DFT results

According to r2SCAN+rVV10, CsRbBa3PtHfTa2O13 [Cmcm] has a bulk modulus of 112 GPa.